{"compound": "adsorbed Mo atom on the Al termination of C2/m Al8Mo3(201)", "system": "ideal cut, cell with β = 101°", "method": "RPBE", "remark": "not checked against measurements; its lowest form is Mo on Al's site plus Al adatom; may not be converged with the cell's size; uses lower magnetic states in which it wasn't relaxed; another, rearranged cut of this plane is lower; this ideal face wouldn't be stable in equilibrium", "300 °C effective formation energy referred to the bulk crystal at stoichiometry [eV]": 0.53}
{"compound": "V_W at C11b WSi2(112) surfaces terminated by Si", "system": "surface atoms displaced to the lowest-energy structure found in the as-cut cell", "method": "GGA-PBEsol", "remark": "not checked against measurements; its lowest form is Si vacancy plus W vacancy plus Si adatom; may depend on the cell's size; this form of the face wouldn't be stable in equilibrium; may not be converged with the cell's size", "300 °C effective formation energy referred to the bulk crystal at stoichiometry [eV]": 1.38}
{"compound": "the Si adatom on Pd-terminated Fe2P-type Pd2Si(11-20)", "system": "ideal cut, lowest-energy termination", "method": "r²SCAN", "remark": "not checked against measurements; this ideal face wouldn't be stable in equilibrium; the crystal distorts easily, so it may depend on the cell", "300 °C effective formation energy referred to the bulk crystal at stoichiometry [eV]": 0.23}